Simulation summary

With r²SCAN+rVV10, we obtain for the ligand transfer Cl* + H(Me2amd) → Me2amd* + HCl (Me2amd = N,N'-dimethylacetamidinate), which hands Me2amd to the added Co atom (originally bonded to 4 Cl) on CoCl2(10-14) carrying one additional CoCl2 formula unit (1.49 nm² surface cell) a Bader charge of the reacting Co at the TS of 1.19 e, a Bader charge of the reacting Cl at the TS of -0.31 e and a Bader charge of the reacting H at the TS of 0.33 e.